Formula  Space group  System  Method  Remark  Result
zinc-blende SiGe  F-43m  C on Si's site next to a vacancy of Si, an ordered alloy, charge -1, spin 1/2, about Cs symmetry, nucleus: Si with 4 Ge at 2.39 to 2.50 Å, 4.29 Å from the atom with the most spin, mean of 2 alike  PBEsol on HSE06 geometries  the ground state is unsure; may be spin-contaminated  net spin within the atom's Voronoi cell 0.007 electrons
wurtzite ZnO  P63mc  Ru on Zn's site, charge +1, spin 5/2, about C3v symmetry, nucleus: Ru with 4 O at 2.04 to 2.05 Å, part of the defect and with the most spin  r²SCAN on HSE06 geometries  -  net spin within the atom's Voronoi cell 3.669 electrons
alpha-quartz SiO2  P3221  Ge on Si's site next to N on O's site, charge 0, spin 1/2, about C1 symmetry, nucleus: Si with 3 O at 1.60 to 1.61 Å and 1 N at 1.71 Å, 1.71 Å from the atom with the most spin  hybrid DFT (HSE06)  -  net spin within the atom's Voronoi cell 0.008 electrons; PAW-sphere s spin population of the atom -0.004 electrons; spin-up minus spin-down p occupation in the atom's PAW sphere -0.007 electrons; d-orbital spin population in the atom's PAW sphere 0.007 electrons
rutile SnO2  P4_2/mnm, #136  missing Sn atom, charge -1, spin 1/2, about C1 symmetry, nucleus: Sn with 6 O at 2.04 to 2.09 Å, 4.13 Å from the atom with the most spin  r²SCAN on HSE06 geometries  the state is in doubt  net spin within the atom's Voronoi cell 0.000 electrons
diamond cubic Si  Fd-3m  interstitial Ta, charge 0, spin 1/2, about C3v symmetry, nucleus: Si with 4 Si at 2.36 Å, 5.93 Å from the atom with the most spin, mean of 3 alike  PBEsol on HSE06 geometries  sensitive to the k-mesh  net spin within the atom's Voronoi cell 0.007 electrons
GaP  -  gallium–phosphorus divacancy (V_Ga–V_P), charge -3, spin 1/2, about Cs symmetry, nucleus: Ga with 4 P at 2.35 to 2.37 Å, 3.95 Å from the atom with the most spin, mean of 2 alike  hybrid DFT (HSE06)  -  net spin within the atom's Voronoi cell 0.025 electrons; PAW-sphere s spin population of the atom 0.009 electrons; spin-up minus spin-down p occupation in the atom's PAW sphere 0.010 electrons; d-orbital spin population in the atom's PAW sphere 0.004 electrons
monoclinic HfO2  P21/c  vacancy of O, charge -1, spin 1/2, on the O site with 4 Hf at a mean 2.20 Å, about C1 symmetry, nucleus: Hf with 6 O at 2.05 to 2.25 Å, 3.39 Å from the atom with the most spin  hybrid DFT (HSE06)  -  net spin within the atom's Voronoi cell 0.077 electrons; PAW-sphere s spin population of the atom 0.002 electrons; spin-up minus spin-down p occupation in the atom's PAW sphere 0.003 electrons; d-orbital spin population in the atom's PAW sphere 0.041 electrons
4H-SiC  P6_3mc, #186  carbon–silicon divacancy (V_C–V_Si), 4H polytype, charge 0, spin 1, on the hexagonal site of Si and the quasi-cubic site of C, about Cs symmetry, nucleus: Si with 4 C at 1.83 to 1.91 Å, 1.83 Å from the atom with the most spin, mean of 2 alike, the 2nd highest in isotropic coupling's size of 3 such  hybrid DFT (HSE06)  the ground state is unsure  net spin within the atom's Voronoi cell 0.002 electrons; PAW-sphere s spin population of the atom -0.003 electrons; spin-up minus spin-down p occupation in the atom's PAW sphere -0.005 electrons; d-orbital spin population in the atom's PAW sphere 0.007 electrons
beta-Si3N4  -  Al–C defect pair (Al_Si–C_N), charge +1, spin 1/2, on the N site with 3 Si at a mean 1.73 Å, about C1 symmetry, nucleus: C with 1 N at 1.54 Å, 2 Si at 1.93 Å and 1 Al at 2.26 Å, part of the defect and with the most spin  r²SCAN on HSE06 geometries  -  net spin within the atom's Voronoi cell 0.581 electrons
ordered Hf0.5Zr0.5O2  Pc, #7  oxygen divacancy (V_O–V_O), polar orthorhombic phase, Hf and Zr in alternate (001) planes, charge -1, spin 1/2, on the O site with 2 Hf and 2 Zr at a mean 2.19 Å and the O site with 2 Hf and 2 Zr at a mean 2.19 Å, about C1 symmetry, nucleus: Zr with 6 O at 2.07 to 2.24 Å, 3.4 Å from the atom with the most spin  PBEsol on HSE06 geometries  this charge is never the stable one  net spin within the atom's Voronoi cell 0.080 electrons
HfSiO4  I41/amd  vacancy of O, charge +1, spin 1/2, about Cs symmetry, nucleus: Hf with 8 O at 2.09 to 2.27 Å, 3.65 Å from the atom with the most spin  PBEsol on HSE06 geometries  this charge is never the stable one  net spin within the atom's Voronoi cell 0.011 electrons
sapphire (Al2O3)  -  interstitial Fe, charge +3, spin 1/2, about Ci symmetry, nucleus: Fe with 6 O at 1.88 to 1.89 Å and 2 Al at 2.27 Å, part of the defect and with the most spin  DD-PBE0 on HSE06 geometries  -  net spin within the atom's Voronoi cell 0.987 electrons
C  Fd-3m, #227  Mg on a lattice site, charge +1, spin 3/2, about Td symmetry, nucleus: C with 4 C at 1.52 to 1.55 Å, 2.31 Å from the atom with the most spin, mean of 12 alike  r²SCAN on HSE06 geometries  -  net spin within the atom's Voronoi cell 0.042 electrons
AlN  -  C-for-Al substitution, charge +2, spin 1/2, about Cs symmetry, nucleus: C with 3 N at 1.41 Å, part of the defect, 2.76 Å from the atom with the most spin  r²SCAN on HSE06 geometries  -  net spin within the atom's Voronoi cell 0.002 electrons
sinoite (Si2N2O)  -  Zn-for-Si substitution, charge 0, spin 1, about C1 symmetry, nucleus: Si with 1 O at 1.61 Å and 3 N at 1.71 to 1.74 Å, 1.74 Å from the atom with the most spin  PBEsol on HSE06 geometries  -  net spin within the atom's Voronoi cell 0.004 electrons